Calculated properties

optB88-vdW//rev-vdW-DF2 run on NH2N* → NH2* + N* on Ru(0001) (remark: the same calculation in rev-vdW-DF2 missed its lab check) finished: activation barrier relative to the adsorbed reactant = 0.47 eV
optB88-vdW//rev-vdW-DF2 run on SiIN(CH3)2* → SiN(CH3)2* + I* on C49 TiSi2(021) (Si-terminated, a < c < b setting) (remark: the same calculation in rev-vdW-DF2 missed its lab check) finished: activation barrier relative to the adsorbed reactant = 0.30 eV
r2SCAN+rVV10//rev-vdW-DF2 run on F atom transfer from adsorbed AlCl3F to the Al-terminated RuAl(100) surface, leaving AlCl3* (remark: the same calculation in rev-vdW-DF2 missed its lab check) finished: activation barrier relative to the adsorbed reactant = 0.82 eV
r2SCAN+rVV10//rev-vdW-DF2 run on SiBrN(CH3)2* → N(CH3)2* + SiBr* on Si-terminated tetragonal MoSi2(112) (remark: the same calculation in rev-vdW-DF2 missed its lab check) finished: activation barrier relative to the adsorbed reactant = 0.13 eV
RPBE//rev-vdW-DF2 run on reaction Al(dmap)(CH3)2* → Al(CH3)2* + dmap* on Al/Ni-terminated NiAl(110), dmap: 1-dimethylamino-2-propoxide (remark: DFT didn't follow the whole path; the reactant is unbound in this method, so this means little) finished: activation barrier relative to the adsorbed reactant = 1.08 eV
RPBE//rev-vdW-DF2 run on MoO(NH)(OH)* dissociation to MoO2(NH)* and H* on the Mo/N termination of β-Mo2N(001) (remark: the program warned about an electronic state) finished: activation barrier relative to the adsorbed reactant = 0.83 eV
optB88-vdW//rev-vdW-DF2 run on Ta(HN(CH3)2)(NH2)* dissociation to Ta(NH2)* + HN(CH3)2* on ε-TaN(10-11) (N-terminated) (remark: the same calculation in rev-vdW-DF2 missed its lab check; the barrier may be too low, as DFT didn't follow the whole path) finished: activation barrier relative to the adsorbed reactant = 1.10 eV
RPBE//rev-vdW-DF2 run on the reaction COH* → OH* + C* on Ni-terminated δ-Ni2Si(100) (axes b < a < c) finished: activation barrier relative to the adsorbed reactant = 1.18 eV
RPBE//rev-vdW-DF2 run on the reaction cyclo[CCCHCHCH]* → CHCHCHCC* on Si-terminated PtSi(011) (axes b < a < c) finished: activation barrier relative to the adsorbed reactant = 2.64 eV
RPBE//rev-vdW-DF2 run on dissociation of adsorbed C2H4 into 2 adsorbed CH2 on the N/Ti-terminated TiN(100) surface (remark: the reactant is unbound in this method, so this means little) finished: activation barrier relative to the adsorbed reactant = 2.70 eV
optB88-vdW//rev-vdW-DF2 run on CH2CN* → CHCN* + H* on W(110) (remark: the same calculation in rev-vdW-DF2 missed its lab check) finished: activation barrier relative to the adsorbed reactant = 0.89 eV
r2SCAN+rVV10//rev-vdW-DF2 run on CH2NH2* → CH2NH* + H* on Cu(111) (remark: the same calculation in rev-vdW-DF2 missed its lab check) finished: activation barrier relative to the adsorbed reactant = 1.37 eV
RPBE//rev-vdW-DF2 run on the reaction Rh(cyclo[CH2CH2CHCHCH2CHCHCH])(EtCp)* → Rh(EtCp)* + cyclo[CH2CH2CHCHCH2CHCHCH]* on Rh(111) (remark: DFT didn't follow the whole path) finished: activation barrier relative to the adsorbed reactant = 1.19 eV
RPBE//rev-vdW-DF2 run on the reaction CH3N(C)CH2CH2N(CH2)CH3* → CH3N(C)CH2CH2N(CH)CH3* + H* on Al/Co-terminated CoAl(110) finished: activation barrier relative to the adsorbed reactant = 0.27 eV
r2SCAN+rVV10//rev-vdW-DF2 run on BOC(CH3)(CHC(CH3)(O))* → acac* + B* on the Co(0001) surface, acac: acetylacetonate (remark: the same calculation in rev-vdW-DF2 missed its lab check; only an estimate, as no saddle converged) finished: activation barrier relative to the adsorbed reactant = 2.01 eV
RPBE//rev-vdW-DF2 run on reaction Ta((CH3)3CN)(CH3NCH2)(N(CH3)2)2* → Ta((CH3)3CN)(N(CH3)2)2* + CH3NCH2* on Si-terminated TaSi2(10-12) finished: activation barrier relative to the adsorbed reactant = 1.13 eV